Computed values

compound & space group & system & theory & remark & result & lab value \\
\hline
ZrSn3S6Se2 & Cm, no. 8 & - & GGA-PBEsol & doubtful: the gap is so narrow that the bands may be inverted & orientationally averaged effective hole mass (harmonic average) 0.747 mₑ & - \\
zinc-blende cadmium sulfide & F-43m, no. 216 & external pressure of 4 GPa & GGA-PBEsol & - & orientationally averaged effective hole mass (harmonic average) 0.274 mₑ & CdS (P63mc) at ambient pressure: hole mass 0.81 m_e (300 K) \\
pyrochlore lead pyrotantalate & - & external pressure of 3 GPa & r²SCAN & doubtful & orientationally averaged effective hole mass (harmonic average) 2.165 mₑ & - \\
MgLa2SiO6 & P4/mmm, no. 123 & - & LAK & - & orientationally averaged effective hole mass (harmonic average) 1.314 mₑ & - \\
Bi2FeAlO6 & R3, no. 146 & uniaxially strained by +2% along [0001] & GGA-PBE & doubtful & orientationally averaged effective hole mass (harmonic average) 5.340 mₑ & - \\
InAl4P2As3 & R3m & +2% uniaxial strain along [0001] & PBE+D3(BJ) & - & orientationally averaged effective hole mass (harmonic average) 0.293 mₑ & - \\
B4N3P & P-6m2, no. 187 & - & r2SCAN+D3(BJ) & doubtful: the gap is so narrow that the bands may be inverted & orientationally averaged effective hole mass (harmonic average) 0.041 mₑ & - \\
CaCdC2O6 & R-3, no. 148 & +0.5% equibiaxial strain in (10-10) & GGA-PBEsol & doubtful & orientationally averaged effective hole mass (harmonic average) 1.944 mₑ & - \\
MgGeN2 & R3m & - & GGA-PBEsol & doubtful: the gap is so narrow that the bands may be inverted & orientationally averaged effective hole mass (harmonic average) 0.284 mₑ & - \\
W2Se3S & - & free-standing 2D crystal, in-plane strain: +1.2%, biaxial & GFN1-xTB (tight binding) & - & orientationally averaged effective hole mass (harmonic average) 0.770 mₑ; energy relative to the unstrained structure 3.435 meV/atom; average in-plane stress (tensile positive) 1.459 N/m & - \\
In2ScGaO6 & P-6m2, no. 187 & - & GGA-PBEsol & doubtful & orientationally averaged effective hole mass (harmonic average) 1.673 mₑ & - \\
yttrium orthoaluminate (YAlO3) & R32, no. 155 & ε = +2.4% along [1-100], all other strain components zero & GGA-PBE & doubtful & orientationally averaged effective hole mass (harmonic average) 1.726 mₑ & - \\
CsSrCl3 & Cm & +0.75% uniaxial strain along [100] & optB88-vdW & doubtful & orientationally averaged effective hole mass (harmonic average) 2.127 mₑ; energy relative to the unstrained structure 0.146 meV/atom; σ (uniaxial, tension positive) 0.174 GPa & - \\
8H-silicon carbide & - & +1.6% equibiaxial strain in (0001) & GFN1-xTB (tight binding) & - & orientationally averaged effective hole mass (harmonic average) 0.738 mₑ; energy relative to the unstrained structure 8.629 meV/atom; avg. in-plane stress (+ = tension) 7.455 GPa & unstrained SiC (6H, P63mc): hole mass 1 m_e (single overall value) \\
Hf2GeSiO8 & Cmm2, no. 35 & +1.8% shear, axes [001] and [100] & r²SCAN & - & orientationally averaged effective hole mass (harmonic average) 2.028 mₑ; energy relative to the unstrained structure 1.359 meV/atom; shear stress τ 2.312 GPa & - \\
ScInO3 & R32, no. 155 & +1% equibiaxial strain in (0001) & revPBE & - & orientationally averaged effective hole mass (harmonic average) 1.484 mₑ & - \\
alpha-cristobalite-like carbon dioxide & - & - & GGA-PBEsol & - & orientationally averaged effective hole mass (harmonic average) 1.403 mₑ & - \\
YLuTa2O8 & C2, no. 5 & ε = +3% along [010], all other strain components zero & r²SCAN & - & orientationally averaged effective hole mass (harmonic average) 1.843 mₑ; energy relative to the unstrained structure 7.264 meV/atom; σ (uniaxial, tension positive) 6.712 GPa & - \\
SnGeSi2O8 & Cmmm & at 10 GPa & GGA-PBEsol & - & orientationally averaged effective hole mass (harmonic average) 1.280 mₑ & - \\
YLuSc2O6 & P-6m2, no. 187 & - & GGA-PBE & doubtful & orientationally averaged effective hole mass (harmonic average) 1.512 mₑ & - \\
ScLa2InO6 & R3 & - & GGA-PBEsol & doubtful & orientationally averaged effective hole mass (harmonic average) 1.629 mₑ & - \\
Al2PAs & Cm, no. 8 & - & PW91 & - & orientationally averaged effective hole mass (harmonic average) 0.292 mₑ & - \\
NaGaTe2 & I-42d, no. 122 & in the AgGaTe2 lattice & PBEsol+D3 & - & orientationally averaged effective hole mass (harmonic average) 0.400 mₑ & - \\
scandium niobate (ScNbO4) & Cmmm, no. 65 & +4.5% shear, axes [001] and [100] & GGA-PBEsol & - & orientationally averaged effective hole mass (harmonic average) 2.172 mₑ; energy relative to the unstrained structure 8.984 meV/atom; shear stress τ 5.346 GPa & - \\
zirconium titanate (ZrTiO4) & I-4m2, no. 119 & +2% equibiaxial strain in (001) & r²SCAN & - & orientationally averaged effective hole mass (harmonic average) 2.364 mₑ; energy relative to the unstrained structure 8.731 meV/atom; avg. in-plane stress (+ = tension) 5.436 GPa & - \\
Zn2SO4 & P2/c, no. 13 & +0.75% equibiaxial strain in (001) & LDA & - & orientationally averaged effective hole mass (harmonic average) 0.628 mₑ; energy relative to the unstrained structure 0.426 meV/atom; avg. in-plane stress (+ = tension) 0.629 GPa & - \\
TiSnSi2O8 & P3, no. 143 & external pressure of 4 GPa & optB88-vdW & - & orientationally averaged effective hole mass (harmonic average) 2.518 mₑ & - \\
Al6N5P & Cm & -2% biaxial strain in the (001) plane & GGA-PBE & doubtful & orientationally averaged effective hole mass (harmonic average) 0.381 mₑ & - \\
GeSi3 & P3m1, no. 156 & external pressure of 2 GPa & revPBE & - & orientationally averaged effective hole mass (harmonic average) 0.203 mₑ & - \\
CdZn3Se4 & P-43m, no. 215 & - & GLLB-SC & - & orientationally averaged effective hole mass (harmonic average) 0.270 mₑ & - \\
Sc2InAlN4 & Cm, no. 8 & external pressure of 10 GPa & AM05 & - & orientationally averaged effective hole mass (harmonic average) 0.505 mₑ & - \\
cubic perovskite barium zirconate & - & +3% equibiaxial strain in (001) & AM05 & doubtful & orientationally averaged effective hole mass (harmonic average) 1.248 mₑ & - \\